First-principles data

compound	case	functional	remark	result
gaseous SiH2(NCO)	name: dihydrido(isocyanato)silicon	G0W0@ωB97X-D3(BJ)//ωB97X-D3(BJ)	not checked against measurements	binding energy of occupied level 7 counted down from the HOMO, degenerate levels counted once 15.9 eV; binding energy of occupied level 8 counted down from the HOMO, degenerate levels counted once 16.3 eV; binding energy of occupied level 9 counted down from the HOMO, degenerate levels counted once 17.5 eV; binding energy of occupied level 10 counted down from the HOMO, degenerate levels counted once 20.5 eV; binding energy of occupied level 11 counted down from the HOMO, degenerate levels counted once 29.3 eV; binding energy of occupied level 12 counted down from the HOMO, degenerate levels counted once 34.1 eV
gaseous NbOCl2	name: dichlorooxoniobium	G0W0@ωB97X-D3(BJ)//ωB97X-D3(BJ)	not checked against measurements	binding energy of occupied level 7 counted down from the HOMO, degenerate levels counted once 13.9 eV; binding energy of occupied level 8 counted down from the HOMO, degenerate levels counted once 13.9 eV; binding energy of occupied level 9 counted down from the HOMO, degenerate levels counted once 14.1 eV; binding energy of occupied level 10 counted down from the HOMO, degenerate levels counted once 14.3 eV; binding energy of occupied level 11 counted down from the HOMO, degenerate levels counted once 24.9 eV; binding energy of occupied level 12 counted down from the HOMO, degenerate levels counted once 27.9 eV
gaseous Si(O)HBr	name: bromohydridooxosilicon	G0W0@ωB97X-D3(BJ)//ωB97X-D3(BJ)	-	binding energy of occupied level 7 counted down from the HOMO, degenerate levels counted once 17.7 eV
gaseous AlH(NH2)	name: amidohydridoaluminium	G0W0@ωB97X-D3(BJ)//ωB97X-D3(BJ)	not checked against measurements	binding energy of occupied level 7 counted down from the HOMO, degenerate levels counted once 16.5 eV; binding energy of occupied level 8 counted down from the HOMO, degenerate levels counted once 26.2 eV
gaseous Al(SiH3)Cl	name: chloro(silyl)aluminium	G0W0@ωB97X-D3(BJ)//ωB97X-D3(BJ)	not checked against measurements	binding energy of occupied level 7 counted down from the HOMO, degenerate levels counted once 14.4 eV; binding energy of occupied level 8 counted down from the HOMO, degenerate levels counted once 18.0 eV; binding energy of occupied level 9 counted down from the HOMO, degenerate levels counted once 24.7 eV
gaseous SiMe(NHMe)	name: methyl(methylamido)silicon	G0W0@ωB97X-D3(BJ)//ωB97X-D3(BJ)	-	binding energy of occupied level 7 counted down from the HOMO, degenerate levels counted once 15.2 eV; binding energy of occupied level 8 counted down from the HOMO, degenerate levels counted once 15.7 eV; binding energy of occupied level 9 counted down from the HOMO, degenerate levels counted once 17.4 eV
gaseous Ti(OtBu)2	name: bis(tert-butoxo)titanium	G0W0@ωB97X-D3(BJ)//ωB97X-D3(BJ)	not checked against measurements	binding energy of occupied level 7 counted down from the HOMO, degenerate levels counted once 13.0 eV; binding energy of occupied level 8 counted down from the HOMO, degenerate levels counted once 13.4 eV; binding energy of occupied level 9 counted down from the HOMO, degenerate levels counted once 13.9 eV; binding energy of occupied level 10 counted down from the HOMO, degenerate levels counted once 15.3 eV; binding energy of occupied level 11 counted down from the HOMO, degenerate levels counted once 15.5 eV; binding energy of occupied level 12 counted down from the HOMO, degenerate levels counted once 15.9 eV
gaseous MoO2(NH2)	name: amidodioxomolybdenum	G0W0@ωB97X-D3(BJ)//ωB97X-D3(BJ)	not checked against measurements	binding energy of occupied level 7 counted down from the HOMO, degenerate levels counted once 13.4 eV; binding energy of occupied level 8 counted down from the HOMO, degenerate levels counted once 13.7 eV; binding energy of occupied level 9 counted down from the HOMO, degenerate levels counted once 14.0 eV; binding energy of occupied level 10 counted down from the HOMO, degenerate levels counted once 15.5 eV; binding energy of occupied level 11 counted down from the HOMO, degenerate levels counted once 17.7 eV; binding energy of occupied level 12 counted down from the HOMO, degenerate levels counted once 27.2 eV